Simulation summary

formula	symmetry	case	theory	result
LiGaBr4 (lithium tetrabromogallate)	-	free-standing 2D crystal	hybrid DFT (HSE06)	valence band maximum below the vacuum level 7.9 eV
KI3 (potassium triiodide)	I4/mmm, no. 139	-	r2SCAN+D4	average Fermi velocity 6.108 10⁵ m/s